Calculated properties

## alpha-aluminium oxide (R-3c), pair made of aluminum-site lanthanum and a vacancy on the oxygen sublattice, -1 charge state, S = 1/2, symmetry close to C1
r2SCAN on HSE06 geometries results
summed spin population Σρ(Al): 0.41 electrons
summed spin population Σρ(La): 0.35 electrons
summed spin population Σρ(O): 0.24 electrons